According to HSE03, RbKMg₂F₆ (No. 225) (remark: doubtful: it includes the strain energy of another functional's geometry) has an energy of mixing from KMgF3 and RbMgF3 in the Pm-3m structure of 2.295 meV/atom.